Calculated properties

r2SCAN meta-GGA predicts that MnCoGa [I4mm] has a shear modulus μ of 71 GPa and a Young's modulus (Y) of 186 GPa.
r²SCAN+rVV10 gives NaBr (110) on InP (110), coincidence cell 2 a work per unit area to separate the interface into two free surfaces of 0.693 J/m^2, a shortest film–substrate distance of 2.84 Å and a dipole potential step across the interface of -0.891 eV.
r²SCAN+rVV10 gives LaZn (110) on cubic CuI (110) a shortest film–substrate distance of 2.39 Å and a dipole potential step across the interface of -0.652 eV.
r²SCAN+rVV10 gives Te (10-10) on Tl₂PtCl₆ (111) a work per unit area to separate the interface into two free surfaces of 0.269 J/m^2, a shortest film–substrate distance of 3.31 Å and a dipole potential step across the interface of -0.445 eV.
r²SCAN+rVV10 with HSE06 band edges predicts that the MgAl₂C₂ (0001)/Pr₂O₂Te (101) interface (remark: 4f levels left out) has a VBO (MgAl₂C₂ − Pr₂O₂Te) of 0.151 eV and a CBO (MgAl₂C₂ − Pr₂O₂Te) of 0.430 eV.
r²SCAN+rVV10 with HSE06 band edges gives the Ba₂ZnN₂ (110)/cubic CdS (110) interface, coincidence cell 2 a VBO (Ba₂ZnN₂ − CdS) of 1.33 eV and a CBO (Ba₂ZnN₂ − CdS) of 0.403 eV.
r²SCAN+rVV10 gives the TiN (001)/Sn-terminated 211 MAX-structured Ti₂SnC (0001) interface a reversible work per unit area to separate the interface into two free surfaces of 1.48 J/m^2, a work of adhesion (capped at twice the metal surface energy) of 1.48 J/m^2, a wetting angle of 99.6 degrees and an equilibrium interface separation deq of 2.90 Å.
r²SCAN+rVV10 with HSE06 band edges gives a bilayer with WTeS on top of Mo₀.₇₅W₀.₂₅S₂ (remark: this method failed a lab check: barrier for holes) a VBO (Mo₀.₇₅W₀.₂₅S₂ − WTeS) of -0.140 eV.